First-principles data

formula	case	method	remark	result
am-InGaZnO<sub>4</sub>	O atom (neighbours Ga at 1.92 Å (which has 4 O), Ga at 1.94 Å (4 O), Zn at 1.99 Å (5 O), In at 2.28 Å (6 O); 2.47 Å from the defect) at an O vacancy (charge +2; the missing O was bonded to 2 In and 1 Ga; nearest metals Ga at 2.4 Å, In at 2.5 Å, In at 2.5 Å, Ga at 3.0 Å and Zn at 3.1 Å)	LAK on r2SCAN geometries	such values missed their lab check; a learned potential made the glass	quadrupole coupling C_Q of ¹⁷O -2.61 MHz; field-gradient asymmetry η 0.86
amorphous SiO<sub>2</sub> with a methylated surface, used as a model of SiOCH, having 2.8 Si-CH<sub>3</sub> and 1.4 OH per square nanometer	reaction [C4H12NSi]* + Ru(dmbd)(CO)3 → [C4H12NSi]Ru(dmbd)(CO)2* + CO (Ru(dmbd)(CO)3 = tricarbonyl(2,3-dimethylbutadiene)ruthenium) at a full inhibitor layer of bis(dimethylamino)dimethylsilane (bound by SiMe2(NMe2)2 + H* → SiC4H12N* + C2H7N; 0.7 per nm²), cell footprint 1.45 nm²	ωB97M-V//r2SCAN+rVV10	not checked against measurements; one patch of a glass that a learned potential made; the slab may have a lower form	reaction energy (from the separated reactants to the adsorbed products) 0.33 eV; reaction energy (from the separated reactants to the separated products) 0.56 eV